First-principles data

When the N self-interstitial in cubic BN (charge +1, spin 1, about D2d symmetry, nucleus: B with 4 N at 1.55 to 1.59 Å, 2.87 Å from the atom with the most spin, mean of 8 alike) is calculated with hybrid DFT (HSE06) (remark: in a test radical the isotropic part was over 25% off the all-electron value), the A(¹¹B) principal value (smallest in magnitude) is -0.58 MHz, the intermediate-magnitude principal value of A(¹¹B) is -0.78 MHz, the ¹¹B principal hyperfine component Azz (largest in magnitude) is 1.56 MHz and the core-polarization correction to the ¹¹B Fermi-contact hyperfine coupling is 0.06 MHz.
We ran DFT (r2SCAN) on NaCl-type Al0.75Sc0.25N with La substituting 4.17% of the cations (zero external stress, random alloy modelled by one Al34Sc12La2N48 SQS) (remark: not checked against measurements) and found that its cell parameter a is 4.256 Å.
We ran r2SCAN+rVV10 on a surface Ga atom (bonded to 4 O; 4.7 Å below the adsorbate-free surface's top heavy atom) beside intact adsorbed TaCl5 on a-InGaZnO4 functionalized with OH at 6.9 groups/nm² (0.86 nm⁻² coverage) (remark: one small patch, and a learned potential made the glass; the surface is metastable, as it has a lower form; at best metastable, as a reacted form is lower; a bond of the surface opens) and found that its min. Ga-O bond distance is 1.86 Å and its maximum Ga–O bond length is 1.87 Å.
We ran LC-ωPBE on a near-interface Ga dangling bond backed by three N, SiO2 on the polar faces of Al0.25Ga0.75N (0.6 Å into the Al0.25Ga0.75N from interface 1, the metal face, (0001), of Al0.25Ga0.75N against SiO2, total charge 0, reaction: Ga• + HF → Ga-F + H) (remark: one path at one site in one model; the released atom ends up bonded, not free; an end point may not be fully relaxed; more than one step, with one saddle converged; the path dips below its end; no saddle lies above both ends; not checked against measurements) and found that its backward barrier is 1.15 eV.
When a surface Hf atom (bonded to 6 O, and to O of the adsorbate; 3.2 Å below the adsorbate-free surface's top heavy atom) beside intact adsorbed SiMe3(OMe) on a-HfO2 functionalized with OH at 6.7 groups/nm² (0.84 nm⁻² coverage) is calculated with r2SCAN ΔSCF on r2SCAN+rVV10 geometries (remark: its lab check passed, but had no case like this; one small patch, and a learned potential made the glass; its calibration, in a metal, may not carry over; less sure for a transition metal in a compound), the EB(Hf 4f7/2) (adsorbate-free surface E_vac = 0, calibrated to one experimental line) is 20.81 eV.
We ran rev-vdW-DF2 on the sublimation 1/8 Li8(OtBu)8(s) → LiC4H9O(g) (molecular crystal, space group I-4, Z = 1 in the primitive cell) (remark: this method missed its lab check on differences between like compounds; the crystal's structure is less sure, from a coarse mesh) and found that its Δ_subE_ZPE is -5.4 kJ mol⁻¹.
We ran DFT (r2SCAN) on solute Cu atoms in TaSi2 in P6_222 (rich limits from the elemental reference phases or the onset of spontaneous vacancy formation, neglecting secondary compound phases) (remark: not checked against measurements) and found that its equilibrium Ea for interstitial diffusion from the ground-state site, Ta-rich is 4.11 eV and its equilibrium Ea for interstitial diffusion from the ground-state site, Si-rich is 3.42 eV.
When bis(ethylcyclopentadienyl)ruthenium adsorbed on a full inhibitor layer of ethanol (bound by EtOH → C2H5O* + ½ H2; 6.7 per nm²) on bare TiN(100) (1.78 nm² cell) is calculated with optB88-vdW//r2SCAN+rVV10 (remark: not checked against measurements), the molecular adsorption energy (negative if bound) is -0.82 eV.
When the C–O cleavage step CO(a) → C(a) + O(a) on the Ru(0001) facet precovered by CO at a surface density of 9.8 per nm² (periodic surface cell of 1.02 square nanometres) is calculated with r2SCAN+rVV10//rev-vdW-DF2 (remark: the same calculation in rev-vdW-DF2 missed its lab check on clean surfaces' barriers), the ETS − EIS, with the adsorbed reactant as initial state is 2.50 eV, the reverse reaction barrier with respect to separately adsorbed products is 2.12 eV, the transition-state energy referenced to the vapour-phase reactant is 0.66 eV and the change in transition-state energy from the clean surface, with both energies relative to the gas is 0.81 eV.
We ran DFT (r2SCAN) on Ni3SrGe2 in P6_3/mmc (remark: not checked against measurements) and found that its a-axis Drude plasma energy squared is 34.5 eV² and its ħ²ω_p² (Drude, E ∥ c) is 1.37 eV².
We ran harmonic transition-state theory on RPBE//rev-vdW-DF2 on the splitting of Ni(PF3)4* into Ni(PF3)3* and PF3* on the NiSi2(111) surface with silicon as the outermost layer (remark: only an estimate, as no saddle converged) and found that its 300 °C reverse rate constant per site at unit coverages, log10(k/s⁻¹) is 2.5 and its log10 of the probability of reaction per surface impingement from the gas at 300 °C is -22.0.
We ran scalar-relativistic CCSD(T) on a neutral I atom interacting with a neutral Lu atom in vacuum (lowest-lying state found, measured from the free-atom dissociation limit) (remark: not checked against measurements) and found that its E_int at R = 0.4 Å is 8225.1 eV, its E_int at R = 0.45 Å is 5654.0 eV, its E_int at R = 0.8 Å is 737.2 eV, its E_int at R = 0.9 Å is 456.7 eV, its E_int at R = 1 Å is 295.6 eV and its E_int at R = 1.1 Å is 196.1 eV.